Calculated properties

hexagonal Mo3BaSe3 (space group P63/m) by HISS => density of states within about 0.4 eV of the Fermi level 0.227 states/eV per atom
TaZrHfSe6, neutral missing Hf atom in a sheet, supercell of 36 atoms by HSE06 => density of states within about 0.4 eV of the Fermi level 0.021 states/eV per atom
cubic Zr7Te (space group Fm-3m), neutral H at an interstitial site, 32-atom supercell, Zr-rich conditions by r2SCAN+SOC (remark: doubtful: it includes the strain energy of another functional's geometry) => formation energy -0.53 eV
Rb2CaMgBi2 (space group P-4m2), neutral Rb-on-Ca antisite, 24-atom cell by r2SCAN+D3(BJ) => theoretical widest gap near the Fermi level 0.585 eV, theoretical gap between filled and empty levels 0.000 eV